Relaxed structures from a DFT study of Co substituting for Si at the (114)[1-10] symmetric tilt grain boundary in C11b MoSi2

They can include metastable forms and reference structures, such as a clean host or a free molecule. Learned potentials proposed many of the starting structures, and made any amorphous part.

A periodic cell (1 Co, 48 Mo and 95 Si atoms, net moment 2.1 μB), relaxed in r2SCAN with the first 24 atoms held:
144
Lattice="6.792 -5.9819 0 6.792 5.9819 0 0 0 24.0344" pbc="T T T"
Si 7.597 -3.349 0.242
Si 5.333 2.633 0.242
Si 9.861 2.633 0.242
Mo 2.32 -0.952 0.492
Mo 6.848 -0.952 0.492
Mo 11.376 -0.952 0.492
Si 2.655 1.518 0.981
Si 7.183 1.518 0.981
Si 11.711 1.518 0.981
Si 4.716 -1.73 1.651
Si 9.244 -1.73 1.651
Si 6.98 4.252 1.651
Si 2.054 0.121 22.04
Si 6.582 0.121 22.04
Si 11.11 0.121 22.04
Si 6.552 -2.538 22.349
Si 4.288 3.444 22.349
Si 8.816 3.444 22.349
Mo 6.556 -5.119 22.925
Mo 4.292 0.863 22.925
Mo 8.82 0.863 22.925
Si 4.53 -1.563 23.307
Si 9.058 -1.563 23.307
Si 6.794 4.419 23.307
Mo 7.049 -5.201 2.056
Mo 4.785 0.781 2.056
Mo 9.313 0.781 2.059
Si 6.974 -2.634 2.559
Si 4.71 3.348 2.56
Si 9.239 3.347 2.56
Si 2.493 -0.049 3.01
Si 7.022 -0.049 3.01
Si 11.549 -0.05 3.011
Mo 4.745 -3.475 3.508
Mo 9.273 -3.476 3.504
Mo 7.01 2.507 3.508
Si 4.753 -0.9 4.052
Si 9.282 -0.903 4.055
Si 7.018 5.081 4.052
Si 7.013 -4.332 4.489
Si 9.276 1.647 4.495
Si 4.748 1.651 4.491
Mo 2.496 -1.772 4.988
Mo 7.024 -1.77 4.985
Mo 11.553 -1.768 4.988
Si 2.49 0.79 5.506
Si 7.023 0.784 5.507
Si 11.547 0.785 5.509
Si 4.758 -2.621 5.975
Si 9.287 -2.62 5.989
Si 7.024 3.359 5.978
Mo 0.228 -0.058 6.467
Mo 4.766 -0.055 6.464
Mo 9.289 -0.064 6.474
Si 7.026 -3.465 6.994
Si 4.76 2.516 7.002
Si 9.294 2.517 7.008
Si 2.499 -0.894 7.479
Si 7.037 -0.902 7.478
Si 11.544 -0.904 7.482
Mo 2.503 1.627 7.908
Mo 7.036 1.644 7.956
Mo 11.55 1.648 7.959
Si 4.757 -1.735 8.468
Si 7.025 4.242 8.471
Si 9.311 -1.799 8.577
Si 7.069 -5.181 8.913
Si 4.77 0.808 8.916
Si 9.3 0.767 8.913
Mo 6.974 -2.625 9.389
Mo 4.795 3.367 9.418
Mo 9.277 3.364 9.419
Si 7.044 -0.115 10.026
Si 11.56 -0.102 10.009
Si 2.512 -0.079 10.069
Si 4.787 -3.451 10.33
Si 7.062 2.522 10.31
Co 9.158 -3.542 10.371
Mo 4.829 -0.869 10.914
Mo 9.359 -0.815 10.928
Mo 7.045 5.107 10.926
Si 4.311 1.574 11.221
Si 6.826 -4.428 11.264
Si 9.05 1.571 11.29
Si 5.871 3.311 12.141
Si 3.732 -2.633 12.241
Si 8.301 -2.649 12.197
Mo 11.267 0.946 12.518
Mo 6.683 0.953 12.519
Mo 2.127 0.906 12.615
Si 1.849 -1.557 13.016
Si 6.435 -1.54 13.011
Si 10.931 -1.51 13.057
Si 6.619 -4.246 13.647
Si 4.326 1.694 13.65
Si 8.83 1.716 13.663
Mo 4.272 -0.806 14.078
Mo 8.791 -0.793 14.072
Mo 6.515 5.187 14.068
Si 4.343 -3.365 14.57
Si 8.857 -3.366 14.577
Si 6.583 2.632 14.551
Si 2.034 0.036 15.041
Si 6.553 0.044 15.024
Si 11.092 0.049 15.036
Mo 6.572 -2.514 15.537
Mo 4.302 3.467 15.533
Mo 8.833 3.462 15.528
Si 6.571 -5.086 16.064
Si 4.302 0.895 16.065
Si 8.829 0.894 16.066
Si 4.307 -1.659 16.505
Si 8.835 -1.658 16.506
Si 6.57 4.323 16.501
Mo 2.038 1.761 17.024
Mo 6.564 1.765 17.011
Mo 11.093 1.764 17.01
Si 2.041 -0.794 17.524
Si 6.57 -0.792 17.522
Si 11.099 -0.794 17.522
Si 6.571 -3.365 17.993
Si 4.307 2.617 17.994
Si 8.833 2.616 17.992
Mo 4.306 0.05 18.49
Mo 8.835 0.052 18.489
Mo 13.361 0.05 18.489
Si 4.309 -2.518 19.021
Si 8.836 -2.519 19.022
Si 6.572 3.464 19.019
Si 2.045 0.895 19.491
Si 6.573 0.896 19.487
Si 11.102 0.894 19.489
Mo 2.049 -1.647 19.983
Mo 6.577 -1.646 19.983
Mo 11.106 -1.646 19.983
Si 6.578 -4.237 20.489
Si 4.315 1.744 20.489
Si 8.842 1.744 20.489
Si 4.31 -0.786 20.928
Si 8.837 -0.785 20.928
Si 6.573 5.196 20.928
Mo 4.325 -3.351 21.429
Mo 8.853 -3.351 21.43
Mo 6.59 2.631 21.429

A periodic cell (1 Co, 48 Mo and 95 Si atoms), relaxed in r2SCAN with the first 24 atoms held:
144
Lattice="6.792 -5.9819 0 6.792 5.9819 0 0 0 24.0344" pbc="T T T"
Si 7.597 -3.349 0.242
Si 5.333 2.633 0.242
Si 9.861 2.633 0.242
Mo 2.32 -0.952 0.492
Mo 6.848 -0.952 0.492
Mo 11.376 -0.952 0.492
Si 2.655 1.518 0.981
Si 7.183 1.518 0.981
Si 11.711 1.518 0.981
Si 4.716 -1.73 1.651
Si 9.244 -1.73 1.651
Si 6.98 4.252 1.651
Si 2.054 0.121 22.04
Si 6.582 0.121 22.04
Si 11.11 0.121 22.04
Si 6.552 -2.538 22.349
Si 4.288 3.444 22.349
Si 8.816 3.444 22.349
Mo 6.556 -5.119 22.925
Mo 4.292 0.863 22.925
Mo 8.82 0.863 22.925
Si 4.53 -1.563 23.307
Si 9.058 -1.563 23.307
Si 6.794 4.419 23.307
Mo 7.033 -5.201 2.067
Mo 4.768 0.781 2.067
Mo 9.297 0.781 2.066
Si 6.962 -2.634 2.564
Si 4.697 3.349 2.566
Si 9.226 3.349 2.565
Si 2.475 -0.044 3.019
Si 7.003 -0.046 3.015
Si 11.531 -0.046 3.016
Mo 4.725 -3.472 3.52
Mo 9.252 -3.471 3.523
Mo 6.989 2.511 3.52
Si 4.728 -0.898 4.06
Si 9.256 -0.899 4.061
Si 6.991 5.084 4.062
Si 6.987 -4.329 4.501
Si 4.721 1.655 4.502
Si 9.251 1.654 4.5
Mo 2.468 -1.765 5.005
Mo 6.993 -1.766 5.001
Mo 11.521 -1.765 5.002
Si 2.459 0.799 5.531
Si 6.985 0.794 5.517
Si 11.516 0.787 5.519
Si 4.725 -2.617 5.986
Si 9.253 -2.618 5.995
Si 6.987 3.368 5.988
Mo 0.198 -0.05 6.485
Mo 9.251 -0.05 6.486
Mo 4.722 -0.048 6.484
Si 6.984 -3.464 7.016
Si 4.713 2.528 7.028
Si 9.254 2.513 7.013
Si 2.453 -0.889 7.488
Si 6.987 -0.895 7.474
Si 11.508 -0.89 7.501
Mo 2.444 1.659 7.994
Mo 6.988 1.665 7.969
Mo 11.51 1.651 7.977
Si 9.24 -1.764 8.517
Si 4.72 -1.735 8.496
Si 6.976 4.248 8.495
Si 6.979 -5.184 8.948
Si 4.704 0.809 8.929
Si 9.261 0.769 8.924
Mo 6.964 -2.606 9.43
Mo 4.699 3.37 9.433
Mo 9.258 3.342 9.45
Si 2.466 -0.092 10.026
Si 6.964 -0.08 9.973
Si 11.498 -0.12 10.087
Si 7.008 2.563 10.347
Si 4.805 -3.538 10.357
Si 9.188 -3.382 10.53
Mo 4.76 -0.833 10.891
Mo 7.016 5.14 10.915
Mo 9.185 -0.883 10.957
Si 6.987 -4.32 11.344
Si 9.011 1.514 11.279
Si 4.505 1.578 11.292
Si 3.435 -2.584 12.002
Si 7.073 -1.44 12.34
Si 5.979 3.375 12.278
Mo 11.146 0.837 12.53
Mo 2.273 0.852 12.521
Mo 6.776 0.997 12.483
Co 5.55 -2.903 12.625
Si 10.825 -1.62 12.959
Si 1.829 -1.497 13.084
Si 6.832 -4.357 13.676
Si 4.379 1.675 13.676
Si 8.903 1.708 13.678
Mo 4.358 -0.813 14.031
Mo 8.854 -0.752 14.093
Mo 6.526 5.177 14.089
Si 8.914 -3.3 14.438
Si 4.351 -3.377 14.539
Si 6.636 2.604 14.573
Si 2.128 0.03 15.037
Si 6.597 -0.002 14.965
Si 11.105 0.032 15.011
Mo 6.625 -2.54 15.487
Mo 4.349 3.451 15.536
Mo 8.869 3.471 15.531
Si 4.358 0.88 16.044
Si 6.592 -5.093 16.055
Si 8.858 0.883 16.066
Si 4.351 -1.669 16.476
Si 8.856 -1.667 16.474
Si 6.595 4.317 16.511
Mo 2.072 1.758 16.992
Mo 6.601 1.755 17
Mo 11.122 1.764 16.997
Si 2.069 -0.797 17.516
Si 6.612 -0.804 17.492
Si 11.119 -0.797 17.509
Si 6.599 -3.362 17.956
Si 4.328 2.612 17.978
Si 8.862 2.611 17.986
Mo 4.337 0.043 18.474
Mo 8.86 0.048 18.489
Mo 13.386 0.049 18.486
Si 4.333 -2.525 19.009
Si 8.858 -2.523 19.006
Si 6.59 3.458 19.014
Si 2.067 0.896 19.471
Si 6.592 0.889 19.479
Si 11.119 0.892 19.48
Mo 2.067 -1.648 19.979
Mo 6.593 -1.649 19.974
Mo 11.121 -1.65 19.981
Si 6.593 -4.236 20.479
Si 4.328 1.742 20.481
Si 8.855 1.742 20.485
Si 4.322 -0.788 20.92
Si 8.847 -0.788 20.922
Si 6.584 5.196 20.922
Mo 4.335 -3.351 21.425
Mo 8.863 -3.352 21.423
Mo 6.599 2.63 21.426

A periodic cell (48 Mo and 96 Si atoms), relaxed in r2SCAN with the first 24 atoms held:
144
Lattice="6.792 -5.9819 0 6.792 5.9819 0 0 0 24.0344" pbc="T T T"
Si 7.597 -3.349 0.242
Si 5.333 2.633 0.242
Si 9.861 2.633 0.242
Mo 2.32 -0.952 0.492
Mo 6.848 -0.952 0.492
Mo 11.376 -0.952 0.492
Si 2.655 1.518 0.981
Si 7.183 1.518 0.981
Si 11.711 1.518 0.981
Si 4.716 -1.73 1.651
Si 9.244 -1.73 1.651
Si 6.98 4.252 1.651
Si 2.054 0.121 22.04
Si 6.582 0.121 22.04
Si 11.11 0.121 22.04
Si 6.552 -2.538 22.349
Si 4.288 3.444 22.349
Si 8.816 3.444 22.349
Mo 6.556 -5.119 22.925
Mo 4.292 0.863 22.925
Mo 8.82 0.863 22.925
Si 4.53 -1.563 23.307
Si 9.058 -1.563 23.307
Si 6.794 4.419 23.307
Mo 7.051 -5.197 2.065
Mo 4.786 0.785 2.067
Mo 9.315 0.785 2.064
Si 6.976 -2.63 2.556
Si 4.711 3.353 2.558
Si 9.239 3.354 2.557
Si 2.495 -0.043 3.01
Si 7.024 -0.044 3.005
Si 11.552 -0.045 3.005
Mo 4.748 -3.469 3.512
Mo 9.276 -3.468 3.518
Mo 7.012 2.513 3.514
Si 4.756 -0.892 4.049
Si 9.285 -0.894 4.048
Si 7.019 5.089 4.051
Si 7.016 -4.324 4.487
Si 4.749 1.661 4.491
Si 9.28 1.661 4.485
Mo 2.5 -1.758 4.997
Mo 7.026 -1.76 4.994
Mo 11.553 -1.761 4.995
Si 2.495 0.805 5.517
Si 7.022 0.801 5.5
Si 11.555 0.793 5.498
Si 4.762 -2.609 5.967
Si 9.292 -2.609 5.978
Si 7.024 3.375 5.972
Mo 0.238 -0.043 6.474
Mo 4.764 -0.042 6.477
Mo 9.294 -0.042 6.469
Si 7.035 -3.465 6.986
Si 4.759 2.535 7.012
Si 9.297 2.521 6.988
Si 7.037 -0.883 7.446
Si 2.498 -0.877 7.469
Si 11.557 -0.886 7.474
Mo 2.492 1.667 7.983
Mo 7.035 1.672 7.952
Mo 11.567 1.665 7.952
Si 4.766 -1.731 8.454
Si 9.308 -1.745 8.484
Si 7.021 4.258 8.476
Si 7.042 -5.183 8.921
Si 4.748 0.819 8.913
Si 9.326 0.799 8.892
Mo 7.027 -2.588 9.435
Mo 4.75 3.372 9.423
Mo 9.299 3.366 9.436
Si 7.03 -0.043 9.918
Si 2.504 -0.077 10.027
Si 11.596 -0.094 10.042
Si 4.848 -3.499 10.296
Si 7.041 2.576 10.333
Si 9.26 -3.38 10.494
Mo 4.835 -0.861 10.883
Mo 9.319 -0.836 10.89
Mo 7.07 5.136 10.9
Si 6.987 -4.328 11.307
Si 9.043 1.524 11.254
Si 4.536 1.581 11.313
Si 3.413 -2.548 11.924
Si 7.268 -1.558 11.91
Si 6.025 3.359 12.287
Mo 6.803 0.946 12.449
Mo 2.262 0.881 12.518
Mo 11.256 1.067 12.534
Si 10.919 -1.491 12.941
Si 5.588 -2.549 13.008
Si 1.848 -1.501 13.128
Si 6.834 -4.408 13.702
Si 4.349 1.703 13.681
Si 8.874 1.745 13.66
Mo 4.248 -0.797 14.102
Mo 8.847 -0.746 14.055
Mo 6.508 5.169 14.11
Si 8.888 -3.278 14.454
Si 6.608 2.593 14.582
Si 4.209 -3.412 14.7
Si 6.566 -0.009 14.942
Si 11.079 0.019 15.036
Si 2.049 0.052 15.067
Mo 6.573 -2.536 15.518
Mo 4.325 3.457 15.53
Mo 8.819 3.473 15.552
Si 6.556 -5.092 16.086
Si 4.325 0.891 16.068
Si 8.817 0.878 16.064
Si 4.323 -1.65 16.527
Si 8.833 -1.662 16.47
Si 6.559 4.32 16.528
Mo 2.046 1.764 17
Mo 6.574 1.752 17.003
Mo 11.089 1.757 17.036
Si 2.04 -0.791 17.539
Si 6.582 -0.793 17.501
Si 11.091 -0.799 17.525
Si 6.576 -3.361 17.979
Si 4.307 2.615 17.985
Si 8.832 2.608 18.01
Mo 4.31 0.049 18.492
Mo 8.835 0.048 18.49
Mo 13.361 0.049 18.497
Si 4.311 -2.522 19.029
Si 8.839 -2.519 19.013
Si 6.571 3.458 19.025
Si 2.047 0.9 19.482
Si 6.575 0.89 19.487
Si 11.099 0.887 19.503
Mo 2.05 -1.646 19.986
Mo 6.579 -1.648 19.979
Mo 11.107 -1.65 19.983
Si 6.58 -4.237 20.489
Si 4.316 1.743 20.489
Si 8.841 1.741 20.493
Si 4.312 -0.786 20.929
Si 8.837 -0.788 20.927
Si 6.574 5.195 20.932
Mo 4.326 -3.353 21.435
Mo 8.854 -3.352 21.427
Mo 6.59 2.629 21.431

A slab (1 Co, 48 Mo and 95 Si atoms, net moment 1.5 μB), relaxed in r2SCAN with the first 24 atoms held:
144
Lattice="6.792 -5.9819 0 6.792 5.9819 0 0 0 35.92" pbc="T T F"
Si 2.052 0.13 16.226
Si 6.58 0.13 16.226
Si 11.108 0.13 16.226
Si 6.548 -2.53 16.537
Si 4.284 3.452 16.537
Si 8.812 3.452 16.537
Mo 6.553 -5.111 17.121
Mo 4.289 0.871 17.121
Mo 8.817 0.871 17.121
Si 4.532 -1.551 17.494
Si 9.06 -1.551 17.494
Si 6.796 4.431 17.494
Si 7.612 -3.339 18.455
Si 5.348 2.643 18.455
Si 9.876 2.643 18.455
Mo 2.321 -0.945 18.718
Mo 6.849 -0.945 18.718
Mo 11.377 -0.945 18.718
Si 2.659 1.523 19.21
Si 7.187 1.523 19.21
Si 11.715 1.523 19.21
Si 4.719 -1.729 19.872
Si 9.247 -1.729 19.872
Si 6.983 4.253 19.872
Si 4.024 -2.664 6.495
Si 8.55 -2.664 6.495
Si 6.286 3.318 6.495
Mo 2.046 0.941 6.883
Mo 6.574 0.941 6.883
Mo 11.102 0.941 6.883
Si 1.99 -1.565 7.262
Si 6.517 -1.564 7.261
Si 11.045 -1.564 7.262
Si 6.567 -4.231 7.659
Si 4.303 1.752 7.659
Si 8.831 1.751 7.659
Mo 4.311 -0.801 8.266
Mo 8.839 -0.802 8.266
Mo 6.575 5.181 8.266
Si 4.335 -3.385 8.798
Si 8.863 -3.384 8.798
Si 6.599 2.598 8.798
Si 2.05 0.057 9.235
Si 6.578 0.057 9.235
Si 11.106 0.057 9.235
Mo 6.578 -2.504 9.714
Mo 4.315 3.478 9.714
Mo 8.842 3.478 9.714
Si 6.58 -5.055 10.209
Si 4.316 0.927 10.209
Si 8.844 0.927 10.209
Si 4.318 -1.641 10.687
Si 8.846 -1.641 10.687
Si 6.582 4.341 10.687
Mo 2.05 1.774 11.224
Mo 6.579 1.774 11.224
Mo 11.106 1.774 11.224
Si 2.053 -0.785 11.706
Si 6.58 -0.785 11.706
Si 11.108 -0.785 11.706
Si 6.58 -3.359 12.181
Si 4.316 2.623 12.182
Si 8.844 2.623 12.182
Mo 4.315 0.063 12.678
Mo 8.843 0.063 12.678
Mo 13.371 0.063 12.678
Si 4.314 -2.508 13.21
Si 8.842 -2.508 13.21
Si 6.578 3.474 13.21
Si 2.051 0.905 13.679
Si 6.579 0.905 13.679
Si 11.107 0.905 13.679
Mo 2.054 -1.634 14.178
Mo 6.582 -1.634 14.178
Mo 11.11 -1.634 14.178
Si 6.581 -4.227 14.678
Si 4.317 1.755 14.678
Si 8.845 1.755 14.678
Si 4.311 -0.773 15.113
Si 8.839 -0.773 15.113
Si 6.575 5.208 15.113
Mo 4.327 -3.341 15.626
Mo 8.855 -3.341 15.626
Mo 6.591 2.64 15.626
Mo 7.045 -5.199 20.283
Mo 4.782 0.783 20.284
Mo 9.309 0.784 20.285
Si 6.971 -2.633 20.782
Si 4.707 3.349 20.782
Si 9.235 3.35 20.782
Si 2.488 -0.047 21.236
Si 7.015 -0.046 21.236
Si 11.544 -0.047 21.236
Mo 4.738 -3.473 21.733
Mo 9.266 -3.473 21.73
Mo 7.002 2.509 21.735
Si 4.745 -0.902 22.275
Si 9.273 -0.904 22.272
Si 7.008 5.08 22.275
Si 7.003 -4.333 22.712
Si 4.739 1.649 22.715
Si 9.267 1.649 22.716
Mo 2.485 -1.771 23.215
Mo 7.013 -1.77 23.215
Mo 11.541 -1.77 23.216
Si 2.48 0.782 23.737
Si 7.01 0.787 23.739
Si 11.534 0.786 23.735
Si 4.747 -2.628 24.199
Si 9.276 -2.632 24.199
Si 7.009 3.355 24.202
Mo 0.211 -0.059 24.687
Mo 4.751 -0.062 24.689
Mo 9.273 -0.067 24.695
Si 7.018 -3.475 25.224
Si 4.739 2.505 25.229
Si 9.272 2.518 25.232
Si 2.479 -0.888 25.718
Si 7.011 -0.905 25.714
Si 11.537 -0.906 25.713
Mo 2.48 1.641 26.161
Mo 11.53 1.649 26.187
Mo 7.015 1.651 26.193
Si 4.729 -1.779 26.68
Si 9.27 -1.822 26.697
Si 7.028 4.212 26.683
Si 6.971 -5.197 27.143
Si 9.3 0.75 27.12
Si 4.775 0.783 27.147
Mo 9.269 3.363 27.649
Mo 7.016 -2.635 27.653
Mo 4.738 3.344 27.665
Si 7.009 -0.072 28.257
Si 2.471 -0.024 28.278
Si 11.527 -0.036 28.277
Si 4.749 -3.453 28.639
Si 6.967 2.57 28.65
Co 9.271 -3.428 28.671
Mo 9.285 -0.962 29.001
Mo 4.765 -0.92 29.006
Mo 6.965 5.084 29.011
Si 7.484 -4.517 29.436
Si 4.257 1.44 29.441
Si 9.018 1.441 29.426

A slab (1 Co, 48 Mo and 95 Si atoms, net moment 1.5 μB), relaxed in r2SCAN with the first 24 atoms held:
144
Lattice="6.792 -5.9819 0 6.792 5.9819 0 0 0 35.92" pbc="T T F"
Si 2.052 0.13 16.226
Si 6.58 0.13 16.226
Si 11.108 0.13 16.226
Si 6.548 -2.53 16.537
Si 4.284 3.452 16.537
Si 8.812 3.452 16.537
Mo 6.553 -5.111 17.121
Mo 4.289 0.871 17.121
Mo 8.817 0.871 17.121
Si 4.532 -1.551 17.494
Si 9.06 -1.551 17.494
Si 6.796 4.431 17.494
Si 7.612 -3.339 18.455
Si 5.348 2.643 18.455
Si 9.876 2.643 18.455
Mo 2.321 -0.945 18.718
Mo 6.849 -0.945 18.718
Mo 11.377 -0.945 18.718
Si 2.659 1.523 19.21
Si 7.187 1.523 19.21
Si 11.715 1.523 19.21
Si 4.719 -1.729 19.872
Si 9.247 -1.729 19.872
Si 6.983 4.253 19.872
Si 4.016 -2.669 6.489
Si 6.195 3.341 6.469
Co 7.952 -2.889 6.909
Mo 2.131 0.859 6.88
Mo 11.008 0.913 6.884
Mo 6.579 0.981 6.877
Si 6.405 -1.44 7.209
Si 1.974 -1.578 7.289
Si 10.97 -1.61 7.276
Si 6.467 -4.352 7.62
Si 4.325 1.745 7.674
Si 8.804 1.763 7.687
Mo 4.309 -0.818 8.283
Mo 8.833 -0.756 8.285
Mo 6.541 5.172 8.28
Si 4.338 -3.394 8.787
Si 8.969 -3.391 8.78
Si 6.589 2.604 8.788
Si 11.089 0.047 9.246
Si 2.024 0.058 9.233
Si 6.568 0.066 9.234
Mo 6.578 -2.502 9.694
Mo 4.327 3.474 9.737
Mo 8.833 3.484 9.72
Si 6.577 -5.046 10.191
Si 4.316 0.919 10.219
Si 8.839 0.928 10.215
Si 4.329 -1.651 10.692
Si 8.841 -1.645 10.681
Si 6.586 4.348 10.696
Mo 2.053 1.775 11.211
Mo 6.579 1.77 11.227
Mo 11.105 1.775 11.223
Si 2.055 -0.785 11.709
Si 6.579 -0.795 11.701
Si 11.108 -0.785 11.713
Si 6.583 -3.357 12.164
Si 4.318 2.62 12.187
Si 8.843 2.621 12.187
Mo 4.314 0.061 12.68
Mo 8.842 0.061 12.68
Mo 13.371 0.066 12.681
Si 4.316 -2.51 13.211
Si 8.842 -2.508 13.207
Si 6.578 3.476 13.212
Si 2.05 0.905 13.677
Si 6.579 0.904 13.679
Si 11.107 0.905 13.679
Mo 2.055 -1.634 14.18
Mo 6.583 -1.635 14.177
Mo 11.109 -1.635 14.18
Si 6.581 -4.225 14.675
Si 4.317 1.754 14.68
Si 8.845 1.755 14.679
Si 4.313 -0.774 15.114
Si 8.839 -0.774 15.114
Si 6.576 5.211 15.113
Mo 4.327 -3.342 15.627
Mo 8.855 -3.341 15.625
Mo 6.591 2.64 15.627
Mo 7.045 -5.198 20.284
Mo 4.781 0.784 20.284
Mo 9.309 0.784 20.284
Si 6.971 -2.632 20.782
Si 4.707 3.35 20.782
Si 9.235 3.35 20.782
Si 2.488 -0.047 21.236
Si 7.016 -0.047 21.236
Si 11.544 -0.047 21.236
Mo 4.738 -3.473 21.735
Mo 9.266 -3.473 21.734
Mo 7.002 2.509 21.735
Si 4.745 -0.902 22.273
Si 9.273 -0.902 22.273
Si 7.009 5.08 22.273
Si 7.003 -4.332 22.713
Si 4.739 1.65 22.713
Si 9.267 1.65 22.713
Mo 2.485 -1.769 23.214
Mo 7.013 -1.769 23.214
Mo 11.541 -1.769 23.214
Si 2.479 0.79 23.738
Si 7.007 0.79 23.738
Si 11.535 0.79 23.738
Si 4.747 -2.625 24.2
Si 9.275 -2.625 24.2
Si 7.011 3.357 24.2
Mo 0.217 -0.057 24.69
Mo 4.745 -0.057 24.69
Mo 9.273 -0.057 24.69
Si 7.012 -3.47 25.229
Si 4.748 2.512 25.229
Si 9.276 2.512 25.229
Si 2.482 -0.901 25.708
Si 7.01 -0.901 25.708
Si 11.538 -0.901 25.708
Mo 2.481 1.649 26.193
Mo 7.01 1.649 26.193
Mo 11.537 1.649 26.193
Si 4.745 -1.771 26.679
Si 9.273 -1.771 26.679
Si 7.009 4.21 26.679
Si 7.031 -5.211 27.121
Si 4.767 0.771 27.121
Si 9.295 0.771 27.121
Mo 7.006 -2.631 27.64
Mo 4.742 3.351 27.639
Mo 9.27 3.351 27.639
Si 2.47 -0.079 28.255
Si 6.998 -0.079 28.255
Si 11.526 -0.079 28.255
Si 4.682 -3.392 28.651
Si 9.209 -3.392 28.651
Si 6.946 2.59 28.651
Mo 4.742 -0.885 29.031
Mo 9.27 -0.885 29.031
Mo 7.006 5.096 29.031
Si 6.707 -4.49 29.423
Si 4.443 1.492 29.423
Si 8.972 1.492 29.423

A slab (1 Co, 48 Mo and 95 Si atoms, net moment 2 μB), relaxed in r2SCAN with the first 24 atoms held:
144
Lattice="6.792 -5.9819 0 6.792 5.9819 0 0 0 35.92" pbc="T T F"
Si 2.052 0.13 16.226
Si 6.58 0.13 16.226
Si 11.108 0.13 16.226
Si 6.548 -2.53 16.537
Si 4.284 3.452 16.537
Si 8.812 3.452 16.537
Mo 6.553 -5.111 17.121
Mo 4.289 0.871 17.121
Mo 8.817 0.871 17.121
Si 4.532 -1.551 17.494
Si 9.06 -1.551 17.494
Si 6.796 4.431 17.494
Si 7.612 -3.339 18.455
Si 5.348 2.643 18.455
Si 9.876 2.643 18.455
Mo 2.321 -0.945 18.718
Mo 6.849 -0.945 18.718
Mo 11.377 -0.945 18.718
Si 2.659 1.523 19.21
Si 7.187 1.523 19.21
Si 11.715 1.523 19.21
Si 4.719 -1.729 19.872
Si 9.247 -1.729 19.872
Si 6.983 4.253 19.872
Si 4.062 -2.68 6.529
Si 6.326 3.266 6.498
Mo 2.036 0.924 6.905
Mo 6.59 0.89 6.915
Mo 11.079 0.913 6.908
Si 1.997 -1.51 7.24
Si 6.607 -1.648 7.291
Si 11.037 -1.612 7.276
Si 6.571 -4.214 7.648
Si 4.303 1.744 7.681
Si 8.829 1.742 7.653
Mo 4.34 -0.815 8.266
Mo 8.838 -0.768 8.293
Mo 6.548 5.164 8.258
Si 8.834 -3.305 8.659
Si 4.349 -3.409 8.81
Si 6.592 2.578 8.8
Si 11.106 0.04 9.25
Si 2.054 0.079 9.22
Si 6.574 0.032 9.258
Mo 6.57 -2.515 9.737
Mo 4.323 3.471 9.729
Mo 8.841 3.484 9.7
Si 6.586 -5.055 10.199
Si 4.309 0.929 10.203
Si 8.846 0.913 10.21
Si 8.845 -1.655 10.68
Si 4.317 -1.644 10.688
Si 6.578 4.336 10.685
Mo 2.05 1.773 11.211
Mo 6.584 1.767 11.228
Mo 11.101 1.77 11.23
Si 2.051 -0.787 11.7
Si 6.584 -0.794 11.711
Si 11.105 -0.79 11.708
Si 6.581 -3.365 12.184
Si 4.315 2.618 12.18
Si 8.844 2.623 12.177
Mo 4.315 0.061 12.679
Mo 8.844 0.061 12.686
Mo 13.371 0.061 12.678
Si 4.315 -2.51 13.211
Si 8.842 -2.508 13.205
Si 6.577 3.473 13.209
Si 2.051 0.909 13.667
Si 6.579 0.902 13.681
Si 11.106 0.902 13.681
Mo 2.054 -1.633 14.178
Mo 6.581 -1.637 14.184
Mo 11.111 -1.636 14.182
Si 6.582 -4.228 14.678
Si 4.316 1.754 14.677
Si 8.845 1.756 14.677
Si 4.31 -0.773 15.112
Si 8.839 -0.775 15.114
Si 6.577 5.209 15.112
Mo 4.326 -3.342 15.629
Mo 8.855 -3.342 15.626
Mo 6.591 2.64 15.628
Mo 7.046 -5.199 20.282
Mo 4.781 0.784 20.283
Mo 9.31 0.784 20.282
Si 6.971 -2.633 20.779
Si 4.708 3.349 20.784
Si 9.235 3.35 20.784
Si 2.488 -0.047 21.238
Si 7.016 -0.046 21.236
Si 11.544 -0.048 21.237
Mo 4.738 -3.474 21.731
Mo 9.266 -3.474 21.733
Mo 7.002 2.509 21.734
Si 4.745 -0.902 22.273
Si 9.274 -0.902 22.272
Si 7.009 5.08 22.279
Si 7.003 -4.336 22.707
Si 4.739 1.65 22.716
Si 9.268 1.651 22.715
Mo 2.485 -1.769 23.217
Mo 7.014 -1.77 23.204
Mo 11.542 -1.771 23.216
Si 2.478 0.79 23.743
Si 7.008 0.79 23.738
Si 11.537 0.789 23.739
Si 4.745 -2.624 24.198
Si 9.276 -2.623 24.202
Si 7.011 3.354 24.206
Mo 0.218 -0.06 24.695
Mo 4.742 -0.056 24.69
Mo 9.277 -0.056 24.686
Si 7.011 -3.501 25.183
Si 4.742 2.513 25.239
Si 9.281 2.514 25.237
Si 2.48 -0.897 25.721
Si 7.013 -0.899 25.695
Si 11.539 -0.902 25.716
Mo 2.477 1.648 26.202
Mo 11.538 1.644 26.188
Mo 7.012 1.655 26.191
Si 4.751 -1.774 26.677
Si 9.272 -1.77 26.681
Si 7.01 4.215 26.695
Si 4.772 0.77 27.125
Si 9.289 0.768 27.12
Si 7.011 -5.186 27.186
Mo 7.008 -2.644 27.566
Mo 4.733 3.346 27.654
Mo 9.289 3.348 27.657
Si 2.464 -0.073 28.296
Si 11.538 -0.069 28.298
Si 7.015 -0.047 28.299
Si 4.73 -3.412 28.664
Si 9.21 -3.396 28.676
Si 6.969 2.57 28.662
Mo 4.805 -0.912 29.047
Mo 9.231 -0.897 29.048
Mo 7 5.08 29.043
Si 4.464 1.465 29.44
Si 9.077 1.498 29.434
Si 6.715 -4.521 29.636
Co 6.992 -2.267 29.965
